First-principles data

According to DFT (r2SCAN), a neutral native lithium interstitial in ordered Rb$_{0.5}$Li$_{0.5}$Cl [P4/nmm, tetragonal] (32-atom simulation cell) has a greatest distance moved by any host atom of 0.403 angstrom.

At the DFT (r2SCAN) level, a neutral native yttrium interstitial in Y$_5$Rh$_2$Pt [Fmmm, orthorhombic] (32-atom simulation cell) shows a greatest distance moved by any host atom of 2.539 angstrom.

At the DFT (r2SCAN) level, a neutral native arsenic interstitial in CsMg$_2$Cd$_2$As$_3$ [Pmmm, orthorhombic] (32-atom simulation cell) shows a greatest distance moved by any host atom of 1.127 angstrom.

According to DFT-PBEsol, a neutral native scandium interstitial in Sc$_4$SbTe$_3$ [I4/mmm, tetragonal] (32-atom simulation cell) has a greatest distance moved by any host atom of 0.523 angstrom.

At the DFT (r2SCAN) level, a neutral native magnesium interstitial in MgCu$_6$O$_8$ [Fm$\bar{3}$m, cubic] (30-atom simulation cell) shows a greatest distance moved by any host atom of 3.653 angstrom.

According to hybrid DFT (HSE06), a neutral native oxygen interstitial in Ba$_2$ScBiO$_6$ [Fm$\bar{3}$m, cubic] (30-atom simulation cell) has a greatest distance moved by any host atom of 0.888 angstrom.

According to DFT (r2SCAN), the neutral oxygen interstitial in SrLaPt$_2$P$_2$ [P6$_3$/mmc, hexagonal] (36-atom simulation cell) has a greatest distance moved by any host atom of 0.183 angstrom.

According to hybrid DFT (HSE06), the neutral hydrogen interstitial in RbScS$_2$O$_8$ [P$\bar{3}$, trigonal] (36-atom simulation cell) (remark: doubtful: the cells may differ in a second way, such as a distortion that only some of them made, so their differences needn't come from the stated change) has a greatest distance moved by any host atom of 0.232 angstrom.

According to hybrid DFT (HSE06), a neutral O interstitial in Na2MoO4 [Fddd] (28-atom cell) has a greatest distance moved by any host atom of 0.685 angstrom.

According to DFT-PBEsol, a neutral native oxygen interstitial in sodium bismuth titanate [P4mm, tetragonal] (30-atom simulation cell) has a greatest distance moved by any host atom of 0.552 angstrom.

At the DFT (r2SCAN) level, the neutral platinum vacancy in RuPtGa$_2$ [P4/mmm, tetragonal] (32-atom simulation cell) shows a greatest distance moved by any host atom of 0.114 angstrom.

According to DFT (r2SCAN), the neutral hydrogen interstitial in BaSrMgPd [R3m, rhombohedral] (28-atom simulation cell) has a greatest distance moved by any host atom of 0.247 angstrom.

According to DFT (r2SCAN), the neutral fluorine interstitial in CdHgZnS$_3$ [P3m1, trigonal] (24-atom simulation cell) has a greatest distance moved by any host atom of 0.125 angstrom.

According to DFT (r2SCAN), a neutral H interstitial in TaNb2P3 [Cm] (48-atom cell) has a greatest distance moved by any host atom of 0.038 angstrom.

At the DFT (r2SCAN) level, a neutral native palladium interstitial in Ti$_2$Pd$_2$InSb [Fdd2, orthorhombic] (24-atom simulation cell) shows a greatest distance moved by any host atom of 0.123 angstrom.

At the DFT (r2SCAN) level, the neutral selenium vacancy in lead selenide [P$\bar{3}$m1, trigonal] (36-atom simulation cell) (remark: doubtful: the cells may differ in a second way, such as a distortion that only some of them made, so their differences needn't come from the stated change) shows a greatest distance moved by any host atom of 0.258 angstrom.